Computed values

Crystal & Symmetry & Case & Theory & Remark & Result \\
\hline
Ca₂PtAu & Amm2, #38 & - & OFR2 & - & density of states within about 0.4 eV of the Fermi energy 0.374 states/eV per atom \\
WTiSi₃C₅ & P3m1, #156 & neutral carbon vacancy (next to 3 Si and 1 W), 40 atoms per supercell & HSE06 & - & density of states within about 0.4 eV of the Fermi energy 0.183 states/eV per atom \\
Pd₅Al₆ & C2/m, #12 & - & HSE06 & - & density of states within about 0.4 eV of the Fermi energy 0.258 states/eV per atom \\
Y₃NiIn₂Ga₃ & P31m, #157 & zinc on the gallium site, 1 in every 9 substituted & r2SCAN & - & density of states within about 0.4 eV of the Fermi energy 0.354 states/eV per atom \\
CaRh6As4 & P-6m2 & - & optB88-vdW & - & density of states within about 0.4 eV of the Fermi energy 0.482 states/eV per atom \\
nickel (Ni) & Fm3̄m, #225 & gallium at a substitutional site, 1 in every 27 substituted & HISS & doubtful: the cells may be in different spin or electronic states, so their differences needn't come from the stated change & density of states within about 0.4 eV of the Fermi energy 0.265 states/eV per atom; spin polarization P close to the Fermi level -22.74 %; net magnetic moment of the simulation cell (spin only) 22.25 μ_B; largest local magnetic moment (spin contribution) 1.105 μ_B \\
V₅CAs₃ & P6₃/mcm, #193 & molybdenum on the vanadium site (8-fold site), 1 in every 20 substituted & r2SCAN+rVV10 & - & density of states within about 0.4 eV of the Fermi energy 0.808 states/eV per atom \\
Ta₂WVS₈ & Imm2, #44 & neutral sulfur vacancy (site 2 of 4), 24 atoms per supercell & r2SCAN+D3(BJ) & - & density of states within about 0.4 eV of the Fermi energy 0.494 states/eV per atom \\